Simulation summary

| Compound | System | Functional | Remark | Et − EV (+1/0, ML WS₂) [eV] |
|---|---|---|---|---|
| S vacancy complexed with NH near the amorphous HfO₂/monolayer WS₂ interface | 1.5 Å into the monolayer WS2 from interface 1 | r2SCAN+rVV10 | one site in one model; the passivant doesn't stay bonded at the defect; includes a wider rearrangement of the stack; the same calculation in HSE06 missed its lab check | 0.20 |